Calculated properties

| crystal | symmetry | system | theory | result |
|---|---|---|---|---|
| cubic Dy2O3 | - | substitutional cobalt on the dysprosium site, 8a site, CN = 6 (O), d_avg = 2.28 Å | hybrid DFT (HSE06) | dNN(Co–O) at q = -1 2.18 Å; Co displacement from the ideal lattice site, charge state -1 0.04 Å; dNN(Co–O) at q = -2 2.10 Å; Co displacement from the ideal lattice site, charge state -2 0.66 Å |
| ordered Hf0.5Zr0.5O2 | P-1, no. 2 | substitutional cobalt on the hafnium site, ordered phase of the alloy | hybrid DFT (HSE06) | dNN(Co–O) at q = +3 1.69 Å; Co displacement from the ideal lattice site, charge state +3 0.77 Å; dNN(Co–O) at q = +2 1.77 Å; Co displacement from the ideal lattice site, charge state +2 0.65 Å; dNN(Co–O) at q = -1 1.91 Å; Co displacement from the ideal lattice site, charge state -1 0.18 Å |